Simulation summary

## Ta4N3 (I4/mmm), Ru migration by the vacancy mechanism, an ordered alloy, on Ta's site, paired with a vacancy of Ta
DFT-r2SCAN results
remark: not checked against measurements
binding energy of the solute–vacancy pair (positive values mean binding): 0.37 eV

## Al3Sc (Pm-3m), Rh migration by the vacancy mechanism, on Al's site, paired with a vacancy of Al
DFT-r2SCAN results
remark: not checked against measurements
binding energy of the solute–vacancy pair (positive values mean binding): -0.12 eV

## Al1 Ni1 (Pm-3m), rhodium diffusion via vacancies, Ni-site substitutional–vacancy pair, vacancy also on the Ni site
RPBE on r2SCAN geometries results
remark: not checked against measurements
binding energy of the solute–vacancy pair (positive values mean binding): 0.02 eV

## Si2 Ti1 (Fddd), hafnium diffusion via vacancies, substitutional on the Ti site, paired with V_Ti, lattice parameters a < b < c
RPBE on r2SCAN geometries results
remark: not checked against measurements
binding energy of the solute–vacancy pair (positive values mean binding): 0.06 eV

## Al1 Ru1 (Pm-3m), palladium diffusion via vacancies, Ru-site substitutional–vacancy pair, vacancy also on the Ru site
optB86b-vdW on r2SCAN geometries results
remark: not checked against measurements
binding energy of the solute–vacancy pair (positive values mean binding): 0.12 eV

## N1 Ta2 (P-31m), silicon diffusion via vacancies, Ta-site substitutional–vacancy pair, vacancy also on the Ta site
PBEsol on r2SCAN geometries results
remark: not checked against measurements
binding energy of the solute–vacancy pair (positive values mean binding): 1.00 eV

## Mo1 P1 (P-6m2), aluminum diffusion via vacancies, P-site substitutional–vacancy pair, vacancy also on the P site
RPBE on r2SCAN geometries results
remark: not checked against measurements
binding energy of the solute–vacancy pair (positive values mean binding): -0.01 eV

## Al2 Cu1 (I4/mcm), manganese diffusion via vacancies, Al-site substitutional–vacancy pair, vacancy also on the Al site
optB86b-vdW on r2SCAN geometries results
remark: not checked against measurements
binding energy of the solute–vacancy pair (positive values mean binding): 0.24 eV

## WSi2 (I4/mmm), Ti migration by the vacancy mechanism, on W's site, paired with a vacancy of W
DFT-r2SCAN results
remark: not checked against measurements; may not be converged with the cell's size
binding energy of the solute–vacancy pair (positive values mean binding): 0.05 eV

## Al1 C1 Ta2 (P6_3/mmc), copper diffusion via vacancies, Al-site substitutional–vacancy pair, vacancy also on the Al site
RPBE on r2SCAN geometries results
remark: not checked against measurements
binding energy of the solute–vacancy pair (positive values mean binding): -0.12 eV

## N1 Nb2 (P-31m), silicon diffusion via vacancies, Nb-site substitutional–vacancy pair, vacancy also on the Nb site
optB86b-vdW on r2SCAN geometries results
remark: not checked against measurements
binding energy of the solute–vacancy pair (positive values mean binding): 0.86 eV

## Mo1 Si2 (I4/mmm), tungsten diffusion via vacancies, Mo-site substitutional–vacancy pair, vacancy also on the Mo site
DFT-r2SCAN results
remark: not checked against measurements; may not be converged with the cell's size; a structure wasn't relaxed in its final electronic state
binding energy of the solute–vacancy pair (positive values mean binding): 0.04 eV

## TaN (P-6m2), Co migration by the vacancy mechanism, on Ta's site, paired with a vacancy of Ta
DFT-r2SCAN results
remark: not checked against measurements
binding energy of the solute–vacancy pair (positive values mean binding): 0.67 eV

## VN (P-6m2), Ru migration by the vacancy mechanism, on V's site, paired with a vacancy of V
DFT-r2SCAN results
remark: not checked against measurements
binding energy of the solute–vacancy pair (positive values mean binding): 0.57 eV

## C1 W1 (P-6m2), ruthenium diffusion via vacancies, W-site substitutional–vacancy pair, vacancy also on the W site
optB86b-vdW on r2SCAN geometries results
remark: not checked against measurements
binding energy of the solute–vacancy pair (positive values mean binding): 0.38 eV

## C1 W2 (P-31m), ruthenium diffusion via vacancies, W-site substitutional–vacancy pair, vacancy also on the W site
optB86b-vdW on r2SCAN geometries results
remark: not checked against measurements
binding energy of the solute–vacancy pair (positive values mean binding): 0.37 eV